Simulation summary

Crystal, Symmetry, System, Method, Remark, Result
GeCrTe₃, -, two-dimensional crystal, GGA-PBE, -, conduction band minimum below the vacuum level 4.59 eV
ordered Hf₂TiSi₀.₅Ge₀.₅O₈, "P-4m2, No. 115", "neutral titanium antisite on the hafnium site (TiHf) (site 1 of 3), 24-atom cell, from the pure elements", GGA-PBEsol, doubtful, defect formation energy 3.00 eV
Hf2ZrSn3N8, C2/m, -, PBEsol0, -, calculated energy band gap 1.86 eV
Mn₂Fe₂Co(100) surface, "C2/m, No. 12", 11.5 Å film, GGA-PBEsol, -, calculated energy band gap 0.00 eV
Sr2CuO2I2, I4/mmm, "sheet, 2 layers", LDA, doubtful, mean density of states in a window of roughly ±0.2 eV centred on EF 0.152 states/eV per atom
InBP₂(11-20) surface, "R3m, No. 160", 3.6 Å film, GGA-PBEsol, -, average nearest-neighbor distance ⟨dNN⟩ 2.036 Å; height difference between the highest and lowest nuclei in the film 2.686 Å; minimum atomic pair distance r_min 1.863 Å
ordered MgGe₀.₅Si₀.₅N₂, "P2₁, No. 4", "neutral magnesium vacancy (VMg) (site 1 of 2), 32-atom cell", GGA-PBE, -, total magnetization of the cell 2 μB; largest on-site spin moment 0.311 μB
In4AlP3As2, R3m, "(11-20) surface, 6.2 Å film", PET-OMat-S (machine-learned potential), -, surface energy 0.55 J/m2
NaGa₄, "I4/mmm, No. 139", "cadmium replacing sodium (CdNa), 1 in 5", r²SCAN, -, mean density of states in a window of roughly ±0.4 eV centred on EF 0.242 states/eV per atom
ZrSnS₄, "P2/m, No. 10", "two-dimensional crystal, 1 layer", rSCAN, -, IP 6.93 eV
ordered TaBr₂.₅Cl₁.₅, "Cm, No. 8", -, PET-OMat-S+D3(BJ) (machine-learned potential), -, ΔHf -1.32 eV per atom
NbP₂(100) surface, "C2/m, No. 12", 15.4 Å film, GGA-PBEsol, -, electron work function 3.71 eV